Crystal, Symmetry, System, Theory, Result
tetragonal Ti2CN, I41/amd, "Fe_Ti, ordered alloy", PBEsol on r2SCAN geometries, μ(Fe) 2.10 μ_B
hexagonal TaB2, P6/mmm, "iron diffusing by the vacancy mechanism, occupying the Ta lattice site, associated with a missing Ta atom", RPBE on r2SCAN geometries, magnetic moment of Fe in the lowest-energy state 0.39 μ_B